Simulation summary

Formula & Theory & Minimum bond length from adsorbed-species silicon to surface tantalum [Å] & Minimum bond length from adsorbed-species iodine to surface silicon [Å] & Minimum bond length from adsorbed-species iodine to surface tantalum [Å] & r(F–Si) within the adsorbate [Å] & r(Si–I) within the adsorbate [Å] \\
\hline
SiF$_2$I on Si-terminated TaSi$_2$(10$\bar{1}$2) & rev-vdW-DF2 & 2.57 & 3.09 & 3.11 & 1.62 & 2.72 \\